First-principles data

CoAl (Pm-3m), randomly placed Al vacancies, 2.8 per 100 lattice sites, or 6% of the Al sites, begun with parallel moments, atoms at rest, averaged over directions, two spin channels in parallel
functional: PBEsol + Kubo-Greenwood
remark: the extrapolation to zero broadening is over 20% unsure; spin mixing could raise it
residual resistivity: 30.1 μΩ cm
residual resistivity per defect concentration: 11 μΩ cm per % of sites

orthorhombic NiSi (nickel monosilicide) (Pnma), iridium atoms randomly occupying nickel lattice sites, mean over directions with stationary atoms, defect-to-lattice-site ratio 3.1:100, or 6% of the nickel positions
functional: PBEsol + Kubo-Greenwood
remark: over 15% unsure, as the sampled cells differ
residual resistivity: 16.4 μΩ cm
residual resistivity per defect concentration: 5.2 μΩ cm per % of sites

cubic CoSi2 (cobalt disilicide) (Fm-3m), silver atoms randomly occupying cobalt lattice sites, mean over directions with stationary atoms, defect-to-lattice-site ratio 5.8:100, or 17% of the cobalt positions
functional: LDA + Kubo-Greenwood on PBEsol geometries
residual resistivity: 14.6 μΩ cm
residual resistivity per defect concentration: 2.5 μΩ cm per % of sites

orthorhombic ZrSi2 (zirconium disilicide) (Cmcm), silicon atoms randomly occupying zirconium lattice sites, mean over directions with stationary atoms, defect-to-lattice-site ratio 5.9:100, or 18% of the zirconium positions
functional: r2SCAN + Kubo-Greenwood on PBEsol geometries
remark: many defects may have changed form on relaxing; not fully relaxed
residual resistivity: 142 μΩ cm
residual resistivity per defect concentration: 24 μΩ cm per % of sites